Calculated properties

Calculations on F on O's site in amorphous InGaZnO4 of low density (5.53 g/cm³) (at an O site originally bonded to Ga at 1.91 Å, Zn at 2.01 Å, Zn at 2.03 Å, Zn at 2.19 Å) with r²SCAN (remark: a learned potential made the glass; not checked against measurements; one site in one model) yield a Fermi level, counted upwards from the conduction band minimum, at which the ion takes two electrons and parts into a neutral O vacancy and a distant ion (charge +1) of 0.65 eV.

Calculations on Cl on O's site in amorphous Ga-Zn oxide (Ga:Zn = 1:5) (at an O site originally bonded to Ga at 1.82 Å, Ga at 1.84 Å, Zn at 1.98 Å) with HSE06 (remark: a learned potential made the glass; not checked against measurements; one site in one model) yield a Fermi level, counted upwards from the conduction band minimum, at which the ion takes two electrons and parts into a neutral O vacancy and a distant ion (charge +1) of -0.06 eV.

Calculations on one F atom replacing one O atom in amorphous In-Ga-Zn oxide (In:Ga:Zn atomic ratio 5:1:6) (oxygen site, original nearest neighbors: Ga 1.84 Å, In 2.06 Å, In 2.16 Å) with HSE06 (relaxed in HSE06) (remark: a learned potential made the glass; not checked against measurements; one site in one model; includes a lasting rearrangement of the glass) yield a Fermi level, counted upwards from the conduction band minimum, at which the ion takes two electrons and parts into a neutral O vacancy and a distant ion (charge +1) of 0.29 eV.